Calculated properties

MS1 predicts that TiCoGe (P-62m, No. 189) (at 5 GPa) has a D(E) averaged from about 0.2 eV below to about 0.2 eV above EF of 0.478 states/eV per atom, a spin polarization P close to the Fermi level of 6.25 % and a largest local magnetic moment (spin contribution) of 0.908 Bohr magnetons.
SCAN+rVV10 predicts that Sc3C2 (R-3m) (at 10 GPa) has a D(E) averaged from about 0.2 eV below to about 0.2 eV above EF of 0.388 states/eV per atom.
LAK gives PdCoIn4 (P4/mmm, No. 123) a D(E) averaged from about 0.2 eV below to about 0.2 eV above EF of 0.551 states/eV per atom.
rev-vdW-DF2 predicts that TiSnSSe3 (Cm, No. 8) has a D(E) averaged from about 0.2 eV below to about 0.2 eV above EF of 0.295 states/eV per atom.
DFT-PBEsol gives MgCoIrSn (F-43m, No. 216) (+3% biaxial strain in the (110) plane, other dimensions held) a D(E) averaged from about 0.2 eV below to about 0.2 eV above EF of 0.477 states/eV per atom, an average band velocity magnitude at EF of 4.349 10⁵ m/s, a spin polarization P close to the Fermi level of 41.87 %, a largest local magnetic moment (spin contribution) of 0.521 Bohr magnetons, a μ_orb of the most magnetic element of 0.012 Bohr magnetons and a strain energy per atom of 28.39 meV per atom.
DFT-PBEsol predicts that Ag3Al5 (Cm) (+1% biaxial strain in the (001) plane) has a D(E) averaged from about 0.2 eV below to about 0.2 eV above EF of 0.271 states/eV per atom, a strain energy per atom of 1.648 meV per atom and a mean in-plane stress σ∥ (positive = tensile) of 1.567 GPa.
DFT-PBEsol gives Nb2V3Mo (R-3m) a D(E) averaged from about 0.2 eV below to about 0.2 eV above EF of 0.832 states/eV per atom, a Hill shear modulus of 64.60 GPa, a Young's modulus (Voigt–Reuss–Hill average) of 175.8 GPa, an elastic stiffness constant C11 of 289.5 GPa, an elastic stiffness constant C12 of 165.5 GPa and an elastic stiffness constant C13 of 168.6 GPa.
r²SCAN+SOC predicts that Hf3B2 (P4/mbm, No. 127) has a D(E) averaged from about 0.2 eV below to about 0.2 eV above EF of 0.899 states/eV per atom.